Simulation summary

Al(CH3)F(ads) → Al(CH3)(ads) + F(ads) on the Rh(111) surface was studied in rev-vdW-DF2 (remark: this method missed its lab check), where its activation barrier from the adsorbed reactant equals 1.46 eV.
Within harmonic transition-state theory on RPBE//rev-vdW-DF2, dissociation of adsorbed SiClF2 into SiF2* and Cl* on Si-terminated CoSi2(111) is found to have a log10 of the forward rate constant in s⁻¹ (200 °C) of 7.4, a log10 of the forward rate constant in s⁻¹ (300 °C) of 8.3, a log10 of the forward rate constant in s⁻¹ (400 °C) of 9.0 and a log10 of the backward rate constant in s⁻¹ (300 °C, per site at unit coverages) of 11.0.
hexagonal LaCu2 (P6/mmm) was studied in r²SCAN with spin–orbit coupling + Boltzmann transport (remark: the same calculation in r2SCAN missed its lab check), where its phonon-limited resistivity at 295 K (along a) equals 16.7 μΩ cm, its phonon-limited resistivity at 295 K (along c) equals 27.9 μΩ cm and its phonon-limited resistivity at 295 K (averaged over directions) equals 19.2 μΩ cm.
Within r²SCAN+rVV10, a free-standing (101) film of 8 cation layers cut from polar orthorhombic (Pca21) HfO2 (polar axis c, in-plane lattice relaxed, with areas as cut, bare, faces named by its polarization as cut) (remark: not checked against measurements; the film left that phase as it relaxed, and what it became depends on the search) is found to have a mean cation Bader charge in cation layer 1 (counted from the polarization's positive face) of 2.58 e, a mean cation Bader charge in cation layer 2 (counted from the polarization's positive face) of 2.64 e, a mean cation Bader charge in cation layer 3 (counted from the polarization's positive face) of 2.65 e, a mean cation Bader charge in cation layer 4 (counted from the polarization's positive face) of 2.65 e, a mean cation Bader charge in cation layer 5 (counted from the polarization's positive face) of 2.65 e and a mean cation Bader charge in cation layer 6 (counted from the polarization's positive face) of 2.65 e.
Within ωB97M-V/SMD//B3LYP-D4 with 12 explicit outer waters, [Fe(NH2OH)(H2O)5]²⁺ in aqueous solution (octahedral, quintet, ligand bound by 1 O on N, protonated at amine N; ligand, in any protonation state: hydroxylamine) is found to have a total intrinsic atomic orbital charge on the outer waters of 0.51 e.
An In atom (bonded to 5 O at 2.06 to 2.23 Å) in amorphous phase of InGaZnO4 (270 K/ps quench) (pristine, quenched model 5) was studied in HSE06 on r²SCAN geometries (remark: such values missed their lab check, which had only other elements; a learned potential made the glass), where its quadrupole coupling C_Q of ¹¹⁵In equals 387 MHz.
CH3CCH2N(CH3)CH3 on the Al/Ni-terminated (110) surface of NiAl was studied in r²SCAN+rVV10//rev-vdW-DF2 (remark: the same calculation in rev-vdW-DF2 missed its lab check), where its formation energy (against CH4(g), NH3(g) and H2(g)) equals 4.95 eV.
Within HISS + one-dimensional multiphonon theory with HSE06 coupling, Si-site Ge (GeSi) in β-Si3N4 (M_tot = 0 μ_B at q = 0, M_tot = 1 μ_B at q = -1) (remark: one charge is never the lowest (negative U); the carrier changes its orbital on the way; from an extrapolated curve; such values missed their lab check badly, and real capture can be far faster) is found to have a direct multiphonon capture cross-section at 300 K (electron capture at charge 0) of 3.9e-18 cm².
Within r²SCAN+rVV10, HCl adsorbed on the clean NiO(100) surface (coverage 0.73 per nm², reacted: split into Cl (on Ni) and H (on O), 1 Cl-H bond opened) (remark: not checked against measurements; no Hubbard U) is found to have a reactive adsorption energy from the gas (negative if exothermic) of -1.26 eV.
the gas-phase dissociation SiMe3(CF3) → SiMe2(CF3) + CH3 was studied in ωB97M-V//ωB97X-D3(BJ) (remark: not checked against measurements), where its bond dissociation energy at 0 K equals 4.09 eV.
The reaction Al* + F* + Hhfac(g) → Al(hfac)* + HF(g) at a top Al atom (originally bonded to 2 O and 2 F) on amorphous Al2O3 surface with an F coverage of 7.2 nm⁻² (periodic surface cell, 1.11 nm² in area) was studied in rev-vdW-DF2//r²SCAN+rVV10 (remark: not checked against measurements; one patch of a glass that a learned potential made; the surface is metastable, as it has a lower form), where its reaction energy of the ligand's uptake equals -0.45 eV.
the aqueous oxidation of the Si-H bond of Si(SiH3)(PH2)(OH)-H (a cluster model of silicon with phosphorus) by HO2⁻ (1 M etchant, +3 explicit H2O, multi-step oxidation) was studied in ωB97M-V/SMD//B3LYP-D4 (remark: this method missed its lab check; probably too high, as this functional overestimates saddles with a long O-O bond), where its electronic energy of the second transition state relative to the separated reactants (H-O forms, Si-H breaks, O-O breaks and H transfer) equals -6.7 kJ/mol.